Simulation summary

HgAs₂O₆ (P6₃/mcm)
functional: r2SCAN+rVV10
density: 7.24 g/cm³
cohesive energy: 3.86 eV/atom

Y₂CuO₅ (I4/m), non-spin-polarized
functional: r2SCAN+rVV10
density: 4.98 g/cm³
cohesive energy: 5.89 eV/atom

wolframite-type scandium tantalate (P2/c)
functional: PBEsol
density: 6.95 g/cm³

TlF-I (P4/nmm)
functional: optB86b-vdW
density: 8.67 g/cm³
energy above competing phases: -211 meV/atom
experimental value: TlF (α): density 8.36 g/cm³

Zr₃AuH₂ (P4₂/mmc)
functional: r2SCAN
density: 8.72 g/cm³
energy above competing phases: 75 meV/atom
cohesive energy: 4.66 eV/atom
states at Fermi level: 0.49 per eV per atom

Ca3Cd4 (I4/mmm)
functional: PBE
density: 4.92 g/cm³
energy above competing phases: 18 meV/atom
cohesive energy: 1.58 eV/atom
states at Fermi level: 0.51 per eV per atom

NaLi3SiO4 (I4/m)
functional: r2SCAN
density: 2.52 g/cm³
energy above competing phases: 12 meV/atom
cohesive energy: 4.93 eV/atom

La2In2Bi (P63/mmc)
functional: r2SCAN+rVV10
density: 7.23 g/cm³
energy above competing phases: 111 meV/atom
cohesive energy: 4.08 eV/atom
states at Fermi level: 0.71 per eV per atom